Computed values

[r2SCAN+rVV10] ferroelectric Pca2_1 Hf0.5Zr0.5O2(001) film sandwiched between Mo(110) electrodes under short-circuit conditions, 8 cation planes thick, ordered alloy, bcc Mo strained to fit the film, abrupt single-domain model, polarization counted from cubic fluorite, with 1/2 O removed for each outermost cation at its top interface, polarized toward the top interface, at the interface that the polarization points toward (remark: not checked against measurements; the film reconstructed here): O(film)–Mo(electrode) contacts per unit interface area = 6.3 per nm², shortest distance from a film oxygen atom to an electrode molybdenum atom = 2.18 angstrom, mean contact distance between the film's oxygen and the electrode's molybdenum atoms = 2.21 angstrom, Zr(film)–Mo(electrode) contacts per unit interface area = 16.4 per nm², shortest distance from a film zirconium atom to an electrode molybdenum atom = 2.65 angstrom, mean contact distance between the film's zirconium and the electrode's molybdenum atoms = 3.20 angstrom